Computed values

SG4 run on LaRu2SiAs [I4mm], (100) surface, 12.6 Å film (remark: doubtful: it includes the strain energy of another functional's geometry) finished: surface energy γ = 2.04 J/m^2
HISS+SOC run on Ta3Al2 [P4/mbm], (100) slab, 17.3 Å film (remark: doubtful: it includes the strain energy of another functional's geometry) finished: surface energy γ = 3.16 J/m^2
DFT (r2SCAN) run on CaAs2 [Pnma], (010) slab, 5.7 Å film finished: surface energy γ = 0.78 J/m^2
r2SCAN+D3(BJ)-ATM run on NaBC [P63/mmc], (11-20) slab, 4.2 Å film finished: surface energy γ = 1.98 J/m^2
SevenNet-0 (machine-learned potential) run on Ag5Al3 [R3m], (11-20) slab, 5.8 Å film finished: surface energy γ = 0.84 J/m^2
r2SCAN+D3(BJ) run on MgOsO4 [Cmmm], (010) slab, 6.5 Å film finished: surface energy γ = 0.96 J/m^2
DFT-PBEsol run on Pd [Fm-3m], (111) surface, 4.5 Å film finished: surface energy γ = 1.71 J/m^2; vs experimental value: Pd (fcc, Fm-3m): mean surface energy 2.1 J/m²
DFT-PBEsol run on YCo2Zn [R3m], (11-20) slab, 8.0 Å film finished: surface energy γ = 1.80 J/m^2
PET-MAD-S 1.6 (machine-learned potential) run on Pd8Au [I4/mmm], (100) slab, 12.4 Å film finished: surface energy γ = 1.76 J/m^2
DFT (r2SCAN) run on NaCl-type PuAs, (110) slab, 12.2 Å film (remark: doubtful: it includes the strain energy of another functional's geometry) finished: surface energy γ = 1.26 J/m^2
PET-OMAD-S (machine-learned potential) run on In2Ga3N3As2 [Cm], (010) slab, 5.4 Å film finished: surface energy γ = 0.78 J/m^2
HISS run on BaVS3 [Cmc21], (110) slab, 17.2 Å film (remark: doubtful: it includes the strain energy of another functional's geometry) finished: surface energy γ = 0.31 J/m^2
DFT (r2SCAN) run on TiPtGe2 [Pmc21], (110) slab, 8.9 Å film (remark: doubtful: the cells may differ in a second way, such as a distortion that only some of them made, so their differences needn't come from the stated change) finished: surface energy γ = 1.03 J/m^2
DFT-PBEsol run on BaScAuTe3 [Cmcm], (110) slab, 8.3 Å film finished: surface energy γ = 0.43 J/m^2
r2SCAN+SOC run on YbCuAs2 [P4/nmm], (100) slab, 9.7 Å film (remark: doubtful: it includes the strain energy of another functional's geometry) finished: surface energy γ = 1.12 J/m^2
HSE12s run on La3Pt3Ni [Imm2], (100) surface, 10.1 Å film (remark: doubtful: it includes the strain energy of another functional's geometry) finished: surface energy γ = 1.13 J/m^2